Calculated properties

When CrSbI (P-6m2, hexagonal) is calculated with rev-vdW-DF2, the DOS near EF (about ±0.2 eV) is 0.773 states/eV per atom, the spin polarisation in the vicinity of the Fermi level is 77.44 % and the maximum spin magnetic moment on a single atom is 3.696 μ_B.
We ran PBE on Ta4Al3Ru (Im-3m, cubic) (remark: without LO-TO splitting) and found that its highest phonon wavenumber at q = 0 (without LO–TO splitting) is 309 cm⁻¹.
When Mo3Mn3Pt2 (P-6m2, hexagonal) is calculated with WC, the DOS near EF (about ±0.2 eV) is 0.965 states/eV per atom.
We ran PBEsol on PbGe4 (I-4m2, tetragonal) (remark: doubtful) and found that its DOS near EF (about ±0.2 eV) is 0.121 states/eV per atom.